Computed values

H interstitial in low-density amorphous InGaZnO4 (5.24 g/cm³); r2SCAN (remark: a learned potential made the glass; not checked against measurements; in r2SCAN it would probably ionise first at some sites); standard deviation over sites of the lowest single-hop migration barrier for H moving between metal atoms, charge state -1: 0.26 eV